Calculated properties

α-AlF3(01-12), six-coordinated site, reaction Al* + 3 F* + 2 Al(CH3)3(g) → Al vacancy + 3 AlF(CH3)2(g) at a top Al atom (originally bonded to 6 F), 1.92 nm² cell
functional: RPBE//r2SCAN+rVV10
remark: r2SCAN+rVV10 missed its lab check on which materials etch
ΔE_rxn per atom removed (overall reaction): 2.75 eV

fluorinated monoclinic ZrO2(-111), with 18.0 F per nm², reaction Zr* + 4 F* + 4 Hacac(g) → Zr vacancy + Zr(acac)4(g) + 4 HF(g) at a top Zr atom (originally bonded to 6 F; already out on the surface, 6.4 Å from its lattice site), in a rebuilt form of the surface, 1.33 nm² cell
functional: HSE06-D3(BJ)//r2SCAN+rVV10
remark: r2SCAN+rVV10 missed its lab check on which materials etch; the surface has many rebuilt forms, and lower ones may exist; the surface is metastable, as it has a lower form
ΔE_rxn per atom removed (overall reaction): 2.63 eV